Simulation summary

Within GGA-PBEsol, Ti5AlC2 (P-6m2) is found to have a density of states within about 0.2 eV of the Fermi energy of 0.456 states/eV per atom. alpha-carbon tetrafluoride (under 1 GPa) was studied in HSE06+D3 (remark: doubtful), where its mh* (harmonic average over directions) equals 7.663 m_0. Y₆RuO₁₂ (No. 148) was studied in HSE, where its magnetic moment per atom equals 0.1 Bohr magnetons per atom. Experiment gives unstrained Sc6WO12 (R-3) a = 9.21, c = 8.73 Å. Within HSE, Sc6WO12 (R-3) (-2% uniaxial strain along [1-100]) is found to have a c lattice constant of 8.775 angstrom, a crystallographic density Dx of 4.995 g cm⁻³, an average nearest-neighbor distance ⟨dNN⟩ of 1.988 angstrom, a shortest O–neighbor distance in the first coordination shell of 1.902 angstrom, a maximum distance from O to its first-shell neighbors of 2.224 angstrom and a strain averaged over the two transverse directions of 0.669 %. Within r²SCAN, MgMn₃SeTe₃ (No. 38) (remark: not the ground state) is found to have a largest local spin magnetic moment μ_spin of 4.497 Bohr magnetons. MoRu₃Co₂ (No. 187) was studied in vdW-DF-C09, where its magnetic moment per atom equals 0.3 Bohr magnetons per atom. Al4CN2Se (I-42m) was studied in HSE, where its calculated smallest valence-to-conduction band gap at the same k-point equals 1.370 eV, its arithmetic mean of the Voigt and Reuss shear moduli equals 93.83 GPa, its E_Hill equals 233.3 GPa, its elastic stiffness constant C11 equals 244.8 GPa, its elastic stiffness constant C12 equals 107.4 GPa and its elastic stiffness constant C13 equals 115.0 GPa. Within DFT-LDA, YZr8 (P6/mmm) is found to have a density of states within about 0.2 eV of the Fermi energy of 0.837 states/eV per atom. Within MACE-MPA-0 (machine-learned potential), MgPd4Zn3 (P4/mmm) (remark: without LO-TO splitting) is found to have a maximum zone-center phonon frequency (no LO-TO splitting) of 263 1/cm. Within rMS-RPBEl, Mn₂Fe₃Sn₃ (No. 47) (remark: doubtful: it includes the strain energy of another functional's geometry) is found to have a formation enthalpy of 0.1 eV/atom. Within PET-OMat-S (machine-learned potential), Ni₉ZnSi₂ (No. 123) is found to have a compression modulus of 203 GPa. Within optPBE-vdW, Pt4Zr4CN (C2/m) (remark: doubtful: it includes the strain energy of another functional's geometry) is found to have a formation enthalpy of 0.3 eV/atom. CsAlAsH (No. 156) was studied in r²SCAN, where its calculated smallest valence-to-conduction band gap at the same k-point equals 2.411 eV. Within MN15, MgBeSi₂As₄ (No. 82) (-3% biaxial strain parallel to (001), zero out-of-plane strain) is found to have a calculated smallest valence-to-conduction band gap at the same k-point of 2.927 eV, an energy difference ΔE with respect to the unstrained lattice of 21.93 meV/atom and a mean in-plane stress σ∥ (positive = tensile) of -5.759 GPa. Within GGA-PBEsol, CsNaLiSb (No. 11) (remark: doubtful) is found to have a static dielectric constant κ of 12. Within TM, Cu₂TeSe₆ (No. 162) (in the unit cell of Pd₂TeSe₆) (remark: doubtful) is found to have a density of states within about 0.2 eV of the Fermi energy of 0.643 states/eV per atom.